First-principles data

- CoCu2 (space group I4/mmm, #139): LDA (VWN) net spin moment 0.50 μB per atom
- Co5Fe2Ni (space group I4/mmm, #139), uniaxially strained by -3% along [001]: r2SCAN net spin moment 1.91 μB per atom
- Gd3Pt2AuIn3 (space group P-62m): r2SCAN net spin moment 2.41 μB per atom
- CuTe8V4 (space group F-43m, #216): mBEEF net spin moment 0.54 μB per atom